First-principles data

At the PBE level, Mg1 Te4 Y2 [P-6m2, no. 187] shows a bulk modulus B of 33 GPa.
According to PBE, α-quartz SiO2 [P3221] (-3% biaxial strain in the (0001) plane, other dimensions held) has a theoretical energy gap of 5.84 eV. As measured, unstrained SiO2 (quartz, P3121) has a band gap of 9.0 eV (approximate).